DFT-r2SCAN predicts that the (100) facet of tetragonal CuGa₂AsSe₂ [No. 119] (top layer CuGa₂AsSe₂, then CuGa₂AsSe₂) has a γ_surf of 0.57 J m⁻².
r²SCAN+rVV10 with HSE06 band edges predicts that a Sn-on-In substitution in monoclinic ZnInGeAs₃ [No. 8] (growth conditions giving the lowest defect formation energy) has a formation energy in the +1 charge state with the Fermi level at the valence band maximum of -0.18 eV and a formation energy in the 0 charge state with the Fermi level at the valence band maximum of 0.12 eV.